Computed values

compound; symmetry; functional; heat of formation [eV/atom]
rhombohedral Hf3Si3N8; R3; r2SCAN; -1.29